DFT results

Cd4Na3 in Immm, orthorhombic, (114) surface plane / r²SCAN+rVV10 (remark: perhaps lowered by a distortion) / surface energy: 0.4 J/m2
Na2S in Pnma / an independent-particle absorption spectrum (r²SCAN, shifted to HSE06's gap) / limiting solar efficiency of a film 50 nm thick: 1.0 % / calculated height of the onset of absorption above the band gap: 0.08 eV
CuTe3Y4 in R-3m, rhombohedral, temperature: 300 / Boltzmann equation in the hybrid HSE06 (remark: without scattering by electrons; metallic, and in good metals electrons carry most of the heat; the lattice part leaves out scattering by electrons, so may be too high) / mean lattice thermal conductivity in HSE06 at 300 K: 5.2 W/(m K) / lattice thermal conductivity in its worst direction at 300 K by the Boltzmann equation in HSE06: 5.12 W/(m K) / ratio of the best direction's lattice thermal conductivity to the worst's at 300 K by the Boltzmann equation in HSE06: 1.05
Li2Cd2O3 in R-3m, (0001) surface / r2SCAN meta-GGA / surface energy: 0.6 J/m2